Computed values

According to r²SCAN, oxygen vacancy near the a-La2O3/a-SiO2 interface (interface 2, depth 5.8 Å into a-La2O3, 3 lanthanum neighbors) (remark: one site in one model; shallow levels aren't counted; a lower structure may be missing) has a stable charge state at the VBM of amorphous La2O3 of 2 e and a most stable charge state when E_F lies at the CBM of a-La2O3 of 1 e.